Calculated properties

ZrO2:Ti (Pca2₁, Ti on 6.25% of cation sites), lattice-matched to the polar phase's (001) plane under 0% biaxial strain, own minimum-energy orientation, cation disorder from a single Zr30Ti2O64 SQS by r2SCAN (remark: not checked against measurements) → calculated band gap (counting any defect levels) 3.4 eV
rock salt GaN with Ca on 25% of the cation sites and Zr on 25% of the cation sites, stress-free, one quasi-random Ga24Ca12Zr12N48 cell by HSE06 on r²SCAN+rVV10 geometries (remark: this method missed its lab check) → calculated band gap (counting any defect levels) 2.7 eV
ZrO2:Ce (Pca2₁, Ce on 6.25% of cation sites), (001) film, -2% biaxial strain, Zr30Ce2O64 SQS cell, homogeneous polarization switching via Pbcm with O crossing the cation planes by HSE06 on r²SCAN+rVV10 geometries → calculated band gap (at the transition state) 4.0 eV
2L PtSe2 with antiparallel AbC-AcB stacking order, ε_xx = ε_yy = -4%, atomic planes listed from the bottom, A/B/C for anions and a/b/c for cations by HSE06 on r²SCAN+rVV10 geometries (remark: not checked against measurements) → calculated band gap 1.3 eV
wz-Ga0.75Sc0.25N with a cation-site Gd concentration of 12.5%, relaxed lattice parameters and positions (zero stress), one Ga30Sc12Gd6N48 SQS, no configurational averaging by HSE06 (remark: this method missed its lab check; 4f levels left out) → calculated band gap (counting any defect levels) 3.4 eV
wurtzite GaN with Er on 16.7% of the cation sites, stress-free, one quasi-random Ga40Er8N48 cell by HSE06 (remark: this method missed its lab check; 4f levels left out) → calculated band gap (counting any defect levels) 3.1 eV
NaTaO3 perovskite, (001) thin film, +3% in-plane biaxial strain, Cc symmetry by DD-PBE0 on r²SCAN+rVV10 geometries (remark: not checked against measurements) → calculated band gap 4.6 eV
Be-substituted Zn0.67Mg0.33O in the rocksalt structure (Be cation-site fraction 8.33%), relaxed lattice parameters and positions (zero stress), one Zn28Mg16Be4O48 SQS, no configurational averaging by HSE06 on r²SCAN+rVV10 geometries (remark: this method missed its lab check) → calculated band gap (counting any defect levels) 3.6 eV
antipolar orthorhombic (Pbca) ZrO2 co-doped with 12.5 cat.% La and 12.5 cat.% Ta, relaxed lattice parameters and positions (zero stress), one Zr24La4Ta4O64 SQS, no configurational averaging by HSE06 on r²SCAN+rVV10 geometries (remark: not checked against measurements) → calculated band gap (counting any defect levels) 4.8 eV
In-substituted Al0.75Sc0.25N in the rocksalt structure (In cation-site fraction 2.08%), relaxed lattice parameters and positions (zero stress), one Al35Sc12InN48 SQS, no configurational averaging by HSE06 on r²SCAN+rVV10 geometries (remark: this method missed its lab check) → calculated band gap (counting any defect levels) 3.1 eV
a parallel bilayer of ZrSe2 on GaSe in AbbA BcA stacking, sites lettered from the bottom, anions in capitals, strained to a common lattice by rev-vdW-DF2 (remark: not checked against measurements) → calculated band gap 0.4 eV
Al-doped polar orthorhombic Hf0.5Zr0.5O2 (Pca2₁) with Al on 12.5% of cation sites and charge-compensating vacancies on 3.12% of O sites, (111) layer biaxially strained by 0%, one Hf14Zr14Al4O62 quasirandom cell, no configurational averaging by HSE06 on r²SCAN+rVV10 geometries (remark: not checked against measurements; the polar phase is strongly distorted; a more distorted form of the stress-free polar phase is lower) → calculated band gap (counting any defect levels) 4.9 eV
wz-AlN with a cation-site Sc concentration of 4.17%, relaxed lattice parameters and positions (zero stress), one Al46Sc2N48 SQS, no configurational averaging by LDA (remark: the same calculation in HSE06 missed its lab check) → calculated band gap (counting any defect levels) 4.4 eV
wz-AlN with a cation-site La concentration of 8.33%, (0001) layer biaxially strained by -3%, one Al44La4N48 quasirandom cell, no configurational averaging by r²SCAN+rVV10 (remark: the same calculation in HSE06 missed its lab check) → calculated band gap (counting any defect levels) 3.4 eV
Ca-doped polar orthorhombic ZrO2 (Pca2₁) with Ca on 3.12% of cation sites and charge-compensating vacancies on 1.56% of O sites, (001) film, 0% biaxial strain, Zr31CaO63 SQS cell, homogeneous polarization switching via Pbcm with O crossing the cation planes by HSE06 on r²SCAN+rVV10 geometries → calculated band gap (at the transition state) 4.8 eV
polar orthorhombic (Pca21) Hf0.5Zr0.5O2 with Pb on 9.38% of the cation sites and compensating vacancies on 4.69% of the O sites, stress-free, one quasi-random Zr15Hf14Pb3O61 cell, lowest unconstrained path found for polarization reversal in 32 formula units by HSE06 on r²SCAN+rVV10 geometries → calculated band gap (at the transition state) 3.9 eV